DFT results

According to DD-RSH-CAM, Pb on Mg's site in MgZnSe2 [P-4m2] (an ordered alloy) has a minimum Pb–Se interatomic distance in charge state +2 of 2.62 angstrom, a magnitude of the Pb displacement from its lattice site for defect charge +2 of 0.01 angstrom, a minimum Pb–Se interatomic distance in charge state +1 of 2.74 angstrom, a magnitude of the Pb displacement from its lattice site for defect charge +1 of 0.01 angstrom, a minimum Pb–Se interatomic distance in charge state 0 of 2.85 angstrom and a magnitude of the Pb displacement from its lattice site for defect charge 0 of 0.02 angstrom.
According to PBEsol, the band of the O-H stretch of weakly hydrogen-bonded OH bonded to Si (the lower in wavenumber of 2 such; one mode per cell) at the reacting site before the step Al-O-H* + HfCl4 → Al-O-HfCl3* + HCl (earlier: AlMe3 monomer binds at O-H and loses Me as CH4, then H2O replaces the grafted group's Me with OH, releasing CH4 (twice)) on α-cristobalite SiO2(101) with 4.9 single silanols per nm² (1.6 nm² cell) has a mean internuclear distance r of the bonds taking part in the stretch of 0.985 angstrom.
At the B3LYP-D4/C-PCM level, the second intermediate of Y-O bond breaking in the aqueous etching of Y2O3 by H3PO4 (modeled with the YF2(H2O)-OY(OH)2(H2O) cluster) (3 further explicit waters, etchant at 1 mol/L, a path on which the metal first binds the new group; at this point: with the bond whole and a new group other than water on the metal) shows an Y–O(leaving group) distance of 2.304 angstrom.
According to r2SCAN+rVV10, monoclinic ZrO2 of space group P21/c doped with La (6.25% of cation sites) and Sc (6.25% of cation sites), compensated by vacancies on 3.12% of O sites (stress-free, Zr28La2Sc2O62 SQS supercell, one configuration) has an average dynamical charge of La, Born (transverse) of 4.26 e, an average dynamical charge of Zr, Born (transverse) of 5.25 e, an average dynamical charge of Sc, Born (transverse) of 3.94 e and an average dynamical charge of O, Born (transverse) of -2.63 e.
According to HSE06 ΔSCF, a C atom (bonded to 4 Si at 1.81 to 1.91 Å; bonded to the added Si; 2.3 Å into the 4H-SiC from the interface) at Si on C's site (charge +2; 2.6 Å into the 4H-SiC from the interface) in a stack of SiO2 layer on the 4H-SiC(11-20) surface (remark: atoms' shifts narrowly missed their lab check; one small model of the interface; includes a wider rearrangement of the stack; atoms move off their sites; not converged with the cell's size) has a C 1s chemical shift relative to the same atom in the absence of the defect of 0.78 eV.
According to r2SCAN + T-matrix and Boltzmann transport, gold replacing gallium (Au_Ga) in GaN (q = -2, defect density 1×10²⁰ cm⁻³, without phonon-carrier scattering, orientational average) (remark: this method missed its lab check on dopants that give free carriers; the defect's scattering is probably a little low) has a lattice thermal conductivity (T = 300 K, boundary mean free path Λb = 20 nm) of 14.9 W/m·K, a lattice thermal conductivity (T = 300 K, boundary mean free path Λb = 100 nm) of 30.2 W/m·K and a lattice thermal conductivity (T = 300 K, boundary mean free path Λb = 1000 nm) of 47.2 W/m·K.
At the rev-vdW-DF2//r2SCAN+rVV10 level, the removal of one surface atom as InBr(g) on clean InP(110) surface after uptake of 4.1 Br atoms/nm² (1.47 nm² surface cell) (remark: not checked against measurements; a rebuilt layer, which a real surface needn't reach; an upper bound) shows a ΔE_removal at the most favorable site found, with any ligands drawn from the surface of 2.47 eV.
According to r2SCAN, ZrO2 (polar orthorhombic, No. 29) doped with La on 3.12% of cation sites and H on 1.56% of anion sites (0 GPa, one Zr31LaO63H quasirandom supercell, spatially uniform +P to −P switching, tetragonal pathway) (remark: not checked against measurements) has a ferroelectric switching energy barrier of 42.6 meV per formula unit, a reaction energy of polarization switching, E_final − E_initial, without dopant rearrangement of 11.5 meV per formula unit and a switched charge density along c divided by two (Ps) of 48.8 μC cm⁻².
At the r2SCAN molecular dynamics level, a recoiling Hf atom in HfO2 (m-phase baddeleyite, axes a < b < c, monoclinic angle 99°, bound to 7 O, 192-atom cell, 0 K, struck atom sent about 3° off one of its bonds, opposite to that neighbour, 16° away from pointing at a bonded neighbour, 68° to c, impact parameter 0.6 Å relative to the O atom 2.1 Å in front) shows a maximum PKA displacement at a recoil energy of 11.9 eV of 1.20 angstrom, a maximum PKA displacement at a recoil energy of 17.2 eV of 1.47 angstrom, a maximum PKA displacement at a recoil energy of 20.6 eV of 1.62 angstrom, a maximum PKA displacement at a recoil energy of 24.8 eV of 1.81 angstrom, a maximum PKA displacement at a recoil energy of 29.7 eV of 2.00 angstrom and a maximum PKA displacement at a recoil energy of 35.7 eV of 2.25 angstrom.
At the r2SCAN on HSE06 geometries level, the nitrogen–nitrogen complex (N_O–N_O) in rutile SnO2 [#136] (+2 charge state, S = 1, near-C1 symmetry) (remark: such values missed their lab check; not corrected for spin contamination) shows an axial ZFS DSS from the spin-spin interaction alone of 17519 MHz and a magnitude of the zero-field splitting parameter E (spin-spin contribution only) of 286 MHz.
According to ωB97M-V/SMD//B3LYP-D4, the aqueous cleavage of the Ge-Si bond of Ge(SiH3)(OH)2-SiH3 (a cluster model of SiGe) by OH⁻ (1 further explicit water, etchant at 1 mol/L, associative path) (remark: this method missed its lab check; with so few waters the separated reactants lie too high, so the etchant seems too reactive) has a ΔG(separated reactants → reactant complex) at 25 °C of -9.0 kJ/mol, a Gibbs free energy of the first transition state (Ge-O bond formation and H transfer) relative to the separated reactants at 25 °C of 10.4 kJ/mol, a G(first intermediate, adduct) − G(separated reactants) at 25 °C of 1.4 kJ/mol, a G_rel(TS2) at 25 °C (Ge–Si bond rupture, isolated reactants = 0) of 48.1 kJ/mol, a Gibbs energy of the 2nd intermediate with respect to the infinitely separated reactants at 25 °C (bond ruptured, new group attached to the centre) of 38.6 kJ/mol and a TS3 free energy referenced to the free reactants (H transfer, 25 °C) of 50.1 kJ/mol.
At the r2SCAN+rVV10 level, Zr(NEtMe)4 adsorbed on fluorinated bixbyite In2O3(111), with 3.4 bridging F per nm² (adsorbed as the whole molecule, 0.56 per square nanometre) (remark: a bond of the surface opens) shows a shortest adsorbate–surface N–In distance of 2.32 angstrom, a shortest adsorbate–surface Zr–O distance of 2.29 angstrom, a largest Δr(Zr–N) upon adsorption of 0.189 angstrom, a largest Δr(C–N) upon adsorption of 0.035 angstrom and a largest Δr(C–H) upon adsorption of 0.013 angstrom.